At the DFT (PBE) level, Au6CsRbS4 (#8) (remark: doubtful) shows a hole mass (harmonic mean over directions) of 1.562 m_e.